Calculated properties

Ti2Au3Sn3 [Imm2, No. 44]
functional: r2SCAN meta-GGA
E_form: -0.28 eV/atom

monoclinic GeAs [C2/m]
functional: r2SCAN+D4
E_form: 0.07 eV/atom

SrCdSn [P-62m, No. 189]
functional: DFT (PBE)
E_form: -0.52 eV/atom

Hg2PtO4 [Pbam], no spin
functional: r2SCAN+D4
E_form: -0.52 eV/atom

Ti2Ni9Ge [R-3m, No. 166]
functional: r2SCAN meta-GGA
E_form: -0.34 eV/atom

Cs3CoFeO5 [Pm, No. 6]
functional: r2SCAN+U
E_form: -1.51 eV/atom

Cu3Ga4AlO12 [Cm]
functional: r2SCAN meta-GGA
E_form: -1.63 eV/atom

Ca2CoRuO6 [R-3, No. 148]
functional: r2SCAN+rVV10
E_form: -2.13 eV/atom

Cs2CaVF6 [Fm-3m]
functional: r2SCAN+U
E_form: -3.40 eV/atom

K4Cu2Sb3Te8 [R3m, No. 160]
functional: r2SCAN meta-GGA
E_form: -0.56 eV/atom

Y4Ag4O9 [Pm, No. 6]
functional: r2SCAN meta-GGA
E_form: -2.29 eV/atom

Ti2C3 [I-43d, No. 220]
functional: DFT (PBE)
E_form: -0.13 eV/atom

Cu2InGaTe4 [I-4, No. 82]
functional: r2SCAN meta-GGA
E_form: -0.35 eV/atom

Sc4(SO3)(SO4)5 [P1, No. 1]
functional: r2SCAN meta-GGA
E_form: -2.22 eV/atom

Ca3YBN4 [C2/m]
functional: r2SCAN meta-GGA
E_form: -1.41 eV/atom

Mg3V2O5 [R-3m]
functional: r2SCAN meta-GGA
E_form: -2.67 eV/atom